First-principles data

[DFT (r2SCAN)] SnGe (space group #216), Ge 3d core level, reference: germanium, in space group 227: BE relative to EF = 29.14 eV, BE shift = -0.22 eV, initial-state contribution to the core-level shift = 0.01 eV, final-state contribution to the CLS = -0.24 eV
[DFT (r2SCAN)] ScB12 (space group #225), Sc 2p core level, reference: scandium, in space group 194: BE relative to EF = 399.28 eV, BE shift = 0.98 eV, initial-state contribution to the core-level shift = 0.65 eV, final-state contribution to the CLS = 0.33 eV
[DFT (r2SCAN)] antiperovskite SnSr3O, Sn 3d core level, reference: white tin, in space group 141: BE relative to EF = 484.19 eV, BE shift = -0.71 eV, initial-state contribution to the core-level shift = -1.02 eV, final-state contribution to the CLS = 0.31 eV
[DFT (r2SCAN)] Sn2Zr (space group #70), Zr 3d core level, reference: zirconium, in space group 194: BE relative to EF = 179.15 eV, BE shift = 0.35 eV, initial-state contribution to the core-level shift = 0.41 eV, final-state contribution to the CLS = -0.06 eV
[DFT (r2SCAN)] IrTi (space group #123), Ti 2p core level, reference: titanium, in space group 194: BE relative to EF = 454.33 eV, BE shift = 0.53 eV, initial-state contribution to the core-level shift = 0.58 eV, final-state contribution to the CLS = -0.05 eV
[DFT (r2SCAN)] In2AuPd3Ca2 (space group #156), Pd 3d core level, reference: palladium, in space group 225: BE relative to EF = 336.11 eV, BE shift = 1.03 eV, initial-state contribution to the core-level shift = 0.25 eV, final-state contribution to the CLS = 0.78 eV
[DFT (r2SCAN)] L10 CuNi, Cu 2p core level, reference: copper, in space group 225: BE relative to EF = 932.48 eV, BE shift = -0.22 eV, initial-state contribution to the core-level shift = 0.04 eV, final-state contribution to the CLS = -0.26 eV
[hybrid DFT (HSE06)] tetragonal WSi2, Si 2p3/2 core level (remark: The crystal has few states at the Fermi level, so the lifted electron may raise that level in the supercell, and the energy with it. In r2SCAN such crystals' lines lay up to 0.8 eV above those with the electron taken out): BE relative to EF = 100.01 eV
[hybrid DFT (HSE06)] cubic VBaO3, Ba 3d5/2 core level: BE relative to EF = 773.46 eV
[DFT (r2SCAN)] B19 IrW, Ir 4f core level, reference: iridium, in space group 225: BE relative to EF = 60.44 eV, BE shift = -0.36 eV, initial-state contribution to the core-level shift = -0.56 eV, final-state contribution to the CLS = 0.20 eV
[DFT (r2SCAN)] L11 PtCu (space group R-3m), Cu 2p core level, reference: copper, in space group 225: BE relative to EF = 932.17 eV, BE shift = -0.53 eV, initial-state contribution to the core-level shift = -0.70 eV, final-state contribution to the CLS = 0.17 eV
[DFT (r2SCAN)] bcc Au, Au 4f core level, reference: gold, in space group 225: BE relative to EF = 83.76 eV, BE shift = -0.24 eV, initial-state contribution to the core-level shift = -0.23 eV, final-state contribution to the CLS = -0.01 eV
[DFT (r2SCAN)] FeCu2Al7 (space group P4/mnc), Cu 2p core level, reference: copper, in space group 225: BE relative to EF = 934.04 eV, BE shift = 1.34 eV, initial-state contribution to the core-level shift = 1.47 eV, final-state contribution to the CLS = -0.13 eV
[DFT (r2SCAN)] Ta4AlC2 (space group Cmcm), Al 2p core level, reference: aluminium, in space group 225: BE relative to EF = 71.38 eV, BE shift = -1.32 eV, initial-state contribution to the core-level shift = -1.53 eV, final-state contribution to the CLS = 0.21 eV
[DFT (r2SCAN)] InPtBa2O6 (space group #166), Ba 3d core level, reference: barium, in space group 229: BE relative to EF = 778.51 eV, BE shift = -1.99 eV, initial-state contribution to the core-level shift = -3.36 eV, final-state contribution to the CLS = 1.37 eV
[DFT (r2SCAN)] Bi4Ni2Mg (space group #63), Mg 2p core level, reference: magnesium, in space group 194: BE relative to EF = 49.75 eV, BE shift = 0.25 eV, initial-state contribution to the core-level shift = 0.02 eV, final-state contribution to the CLS = 0.23 eV